Simulation summary

| compound | symmetry | case | theory | result | experiment |
|---|---|---|---|---|---|
| Mo₂W₃S₇Se₃ | Cm | two-dimensional (2D) nanosheet, 2-layer stack | HISS+SOC | calculated min. direct gap 1.379 eV; hole effective mass (harmonic mean over directions) 0.341 m_e | - |
| ZrNa₂Cl₆ | R-3 | two-dimensional (2D) nanosheet, 1 monolayer | HSEsol | calculated min. direct gap 5.167 eV | - |
| MgCaSrAsSb | Cmc2₁ | - | r2SCAN | calculated min. direct gap 1.505 eV | - |
| CoCl₃ | P-31m | two-dimensional (2D) nanosheet, 3-layer stack | rVV10 | calculated min. direct gap 1.032 eV | - |
| TiCaO₃ | R-3 | (10-11) surface plane, thickness t = 8.7 Å | r²SCAN+rVV10 | calculated min. direct gap 4.130 eV | bulk TiCaO3 (orthorhombic perovskite, Pnma): smallest direct gap 3.5 eV (Gamma-Gamma, approximate) |
| MgPb3S4 | R-3m | - | HSE06 | calculated min. direct gap 1.168 eV | - |
| SnSSe | F-43m | (110) surface, 9.4 Å film | HISS | calculated min. direct gap 1.646 eV | - |
| TlCs₂As | Amm2 | (010) surface plane, thickness t = 11.2 Å | HSE12 | calculated min. direct gap 0.697 eV | - |